Calculated properties

Formula, Space group, System, Functional, Remark, Result
GeS2 (amorphous), -, "reaction Ge-S + NH3 → Ge-NH2 + H-S of one molecule with one Ge-S bond, one site chosen for a low-lying TS, d(Ge–S) = 2.14 Å, ∠Ge–S–Ge = 100°, 3 S on the attacked Ge, 2 Ge on the leaving S", transition-state theory on r2SCAN+rVV10, not checked against measurements; a learned potential made the glass; the attacked bond doesn't fully break; no tunnelling or back reaction, "log10 of the prefactor in s⁻¹ (including the zero-point term, 25 °C) 15.3; log10 of the rate constant in s⁻¹ (once the molecule is beside the bond, 400 °C) 1.4; log10 of the rate per bond in s⁻¹ (in equilibrium with the gas at 1 bar, 400 °C) 1.4; log10 of the prefactor in s⁻¹ (including the zero-point term, 400 °C) 13.9; log10 of the rate constant in s⁻¹ (once the molecule is beside the bond, 900 °C) 6.4; log10 of the rate per bond in s⁻¹ (in equilibrium with the gas at 1 bar, 900 °C) 6.1"
the reaction RuOF4* → RuF4* + O* on Ru(0001) precovered with 7.9 NH per nm², -, 1.02 nm² cell, r2SCAN+rVV10//rev-vdW-DF2, "the same calculation in rev-vdW-DF2 missed its lab check on clean surfaces' barriers; the layer rearranges into a higher form than its reference, and a lower one may exist", "activation barrier from the adsorbed reactant 0.66 eV; energy of the transition state relative to the gas-phase reactant -4.56 eV; energy of the transition state less that on the clean surface, both relative to the gas 0.82 eV"
"C-substituted 2H-WS2 (P63/mmc, 2.08% of S replaced, N_C = 7.7×10²⁰ cm⁻³)", -, "layered bulk, neutral dopants in a periodic supercell, undoped r2SCAN+rVV10 lattice parameters, without SOC", TASK on r2SCAN+rVV10 geometries, not checked against measurements, energy of the conduction valley at 0.25 of the way from K to H relative to the band edge (undoped host) 0.023 eV; change on doping in the energy of the conduction valley at 0.25 of the way from K to H relative to the band edge -0.085 eV
the reaction MoH2Cp2* + H* → MoHCp2* + H2* on Mo(110), -, -, optB88-vdW//rev-vdW-DF2, "the same calculation in rev-vdW-DF2 missed its lab check; an adsorbate's ring lies on the surface, and has nearly left its metal; the barrier may be far too high, as the path may not begin at the reactant's lowest pose; probably too high; only an estimate, as no saddle converged", activation barrier from the separately adsorbed reactants 2.92 eV
cubic BAs, No. 216, substitutional iodine impurity at the arsenic site, r2SCAN meta-GGA, -, "distance from the I atom to its nearest neighbour, B (charge +1) 2.29 Å; displacement of the I atom from the lattice site (charge +1) 0.07 Å"
Y3Al5O12 garnet, -, "substitutional rhenium impurity at the aluminum site, Wyckoff 16a site, 6-fold coordinated by O, mean neighbour distance 1.92 Å", HSE06 hybrid DFT, -, "distance from the Re atom to its nearest neighbour, O (charge +1) 2.01 Å; displacement of the Re atom from the lattice site (charge +1) 0.00 Å; distance from the Re atom to its nearest neighbour, O (charge 0) 2.03 Å; displacement of the Re atom from the lattice site (charge 0) 0.00 Å; distance from the Re atom to its nearest neighbour, O (charge -1) 2.08 Å; displacement of the Re atom from the lattice site (charge -1) 0.24 Å"
monoclinic HfO2, -, "iron interstitial, N↑ − N↓ equivalent to 3 μB at q = +3 and 4 μB at q = +2", DD-r2SCAN, a lower electronic state was found; such values missed their lab check, emission width at 0 K (electron capture at charge +3) 0.67 eV
gas-phase reaction Sn(C5Me5)2 → Sn(C5Me5) + C5Me5, -, -, a collision-limit estimate on ωB97M-V//PBE0-D3(BJ), not checked against measurements, log10 of an upper bound on the high-pressure rate constant in s⁻¹ (200 °C) -6.0; log10 of an upper bound on the high-pressure rate constant in s⁻¹ (300 °C) -1.5; log10 of an upper bound on the high-pressure rate constant in s⁻¹ (400 °C) 1.7
"hydroxylated α-Al2O3(0001), with 15.3 bridging OH per nm²", -, "Si atom (in ClHSi; bonded to H and Cl, and to 2 O of the surface) of the adsorbed product of the step O-H* + O-SiHCl2* → (O)2SiHCl* + HCl (earlier: SiHCl3 binds at O-H and loses Cl as HCl), coverage 0.73 per nm²", r2SCAN ΔSCF on r2SCAN+rVV10 geometries, not checked against measurements; the product may have lower forms, final-state (screening) part of the Si 2p3/2 shift (relative to Si bonded to H and 3 Cl in gaseous SiHCl3) -0.82 eV
gas-phase dissociation ZrCl3(hfac) → ZrCl2(hfac) + Cl, -, hfac: hexafluoroacetylacetonato, r2SCAN-D4//ωB97X-D3(BJ), not checked against measurements, bond dissociation energy at 0 K 3.59 eV
β2 phase of the otherwise clean InAs(001)-(2×4) surface, -, "reaction AsH2C(CH3)3(g) + Cl* → AsHC(CH3)3* + HCl(g) (exchange with a surface group; the molecule's H atom bonds to the surface group's Cl atom, and the rest of the molecule stays on the surface) at a surface In atom at the trench's edge, adjacent As-H group, surface supercell of 2.96 nm²", r2SCAN+rVV10, the saddle may be that of another motion, zero-point correction to the activation barrier (from the adsorbed state) -0.05 eV; zero-point correction to the transition-state energy (relative to the separated reactants) -0.04 eV
GaAs(110) with one OH on each surface Ga atom and one H on each surface As atom, -, "Zn atom (in C2H5Zn; bonded to C, and to 2 O of the surface) of the adsorbed product of the step O-H* + ZnEt2 → O-ZnEt* + C2H6, surface coverage 0.74 nm⁻²", r2SCAN on r2SCAN+rVV10 geometries, "the surface is metastable, as it has a lower form; the product may have lower forms", "Bader charge of Zn (ground state) 1.01 e; Bader charge of Zn (with the core hole, counting its charge) 1.57 e; adsorbate's gain of Bader electrons with the core hole (which overstates the charge transfer) 0.26"
amorphous Al2O3 on β-Ga2O3(-201), -, O atom (bonded to 3 Al at 1.76 to 1.84 Å; 2.2 Å from the defect's centre; 2.8 Å into the amorphous Al2O3 from the interface) at an O vacancy (charge +2; 4.4 Å into the amorphous Al2O3 from the interface) in a stack, r2SCAN ΔSCF on HSE06 geometries, atoms' shifts narrowly missed their lab check; one small model of the interface; the glass has partly ordered; includes this model's interface dipole, core-level O 1s binding-energy shift (relative to the mean line inside the β-Ga2O3 without the defect) 2.66 eV
gaseous BH(OiPr), -, name: hydrido(isopropoxo)boron, binary-encounter-Bethe (BEB) theory on G0W0 levels//ωB97X-D3(BJ), not checked against measurements, "electron-impact ionization rate coefficient (Maxwellian electrons, kT = 2 eV) 3.5e-16 m³/s; electron-impact ionization rate coefficient (Maxwellian electrons, kT = 3 eV) 2.4e-15 m³/s; electron-impact ionization rate coefficient (Maxwellian electrons, kT = 5 eV) 1.5e-14 m³/s; electron-impact ionization rate coefficient (Maxwellian electrons, kT = 10 eV) 8.2e-14 m³/s"
clean aluminum (111) surface, -, "ordered monolayer of the carboxylic acid C3H6O2 (R-COOH → RCOO* + ½ H2, R = ethyl), grafting density 4.84 molecules/nm², 1 per simulation cell", rev-vdW-DF2, not checked against measurements; a thicker slab binds a little more weakly, "reaction energy per molecule (from the uncoated surface and the gas, negative if favourable) -1.94 eV; reaction energy per area (from the uncoated surface and the gas, negative if favourable) -9.4 eV/nm²"
HF attack on the Si-Si bond of SiH(NH2)2-SiH3 in water (cluster model of silicon-rich silicon nitride), -, "explicit solvation by 3 further H2O, 1 mol dm⁻³ etchant, by an associative mechanism", ωB97M-V/SMD//B3LYP-D4, "this method missed its lab check; in ωB97M-V/SMD it lies below a neighboring minimum, so is no barrier from that side", "Gibbs energy of the second transition state relative to the separated reactants (2 H transfers, 25 °C) 8.7 kJ/mol"